When the reaction La* + 3 Cl* + 3 Hhfac(g) → La vacancy + La(hfac)3(g) + 3 HCl(g) at a top La atom (originally bonded to 8 Cl) on LaCl3 (10-10) (1.96 nm² cell) is calculated with HSE06-D3(BJ)//r2SCAN+rVV10 (remark: r2SCAN+rVV10 missed its lab check on which materials etch), the overall reaction energy, normalised to the number of atoms removed is 3.83 eV.